Calculated properties

Ta(110) (clean surface), Si atom (in SiH; bonded to H, and to 4 Ta of the surface) of the adsorbed product of the step SiH3* → SiH2* + H* (earlier: SiH4 dissociates at its bond to H), surface coverage 0.81 nm⁻²
functional: r2SCAN ΔSCF on r2SCAN+rVV10 geometries
remark: not checked against measurements; the product may have lower forms
Si 2p3/2 BE shift from Si with 4 bonded H neighbors in SiH<sub>4</sub> vapor (WF of the adsorbate-free surface added): -3.47 eV
silicon 2p3/2 chemical shift (initial-state part, relative to silicon bonded to 4 H in SiH<sub>4</sub> vapour, after adding the work function of the surface without adsorbates): 0.54 eV
final-state (FS) term of the Si 2p3/2 CLS (ref. Si bound to 4 H in SiH<sub>4</sub> gas, adsorbate-free surface WF added): -4.01 eV